{"compound": "CNH2* → CNH* + H* on the Si-terminated TaSi2(10-12) surface", "method": "harmonic transition-state theory on RPBE//rev-vdW-DF2", "remark": "the surface itself rearranges", "log10 of the forward rate constant in s⁻¹ (200 °C)": 4.6, "log10 of the forward rate constant in s⁻¹ (300 °C)": 6.2, "log10 of the forward rate constant in s⁻¹ (400 °C)": 7.3, "log10 of the backward rate constant in s⁻¹ (300 °C, per site at unit coverages)": 4.2}
{"compound": "Re(0001) with a terrace Cl density of 3.8 per nm²", "system": "etch step *ReCl4 + *Cl → ReCl5(g) (the Re is an adatom, and takes Cl from the terrace), periodic surface cell, 1.05 nm² in area", "method": "RPBE//r²SCAN+rVV10", "remark": "not checked against measurements; a higher saddle may lie on the way; the open-shell product is less sure", "overall barrier (largest rise from any state to a later one, desorption included) [eV]": 2.91}
{"compound": "pristine iridium (111) substrate", "system": "C atom (bonded to 3 H and C; C-C 1.52 Å; 2.9 Å above the adsorbate-free surface's top heavy atom) of intact adsorbed AlEt3, adsorbed at an areal density of 0.98/nm²", "method": "RPBE ΔSCF on r²SCAN+rVV10 geometries", "remark": "not checked against measurements; partly dissociated, with a bond stretched by over 18%", "core-level C 1s binding-energy shift (relative to C bonded to 3 H and C in gaseous AlEt3, after adding the adsorbate-free surface's work function) [eV]": -0.88}
{"compound": "one Ti atom on a perfect, vacancy-free 1H-WSe2 ML sheet (freestanding)", "method": "rev-vdW-DF2 on r²SCAN+rVV10 geometries", "remark": "not checked against measurements; the highest hop lies on one face, not in the crossing; assumes that the spin changes freely; a lower state that displaces an atom of the sheet isn't counted", "barrier to pass through the sheet from its deepest site [eV]": 0.73}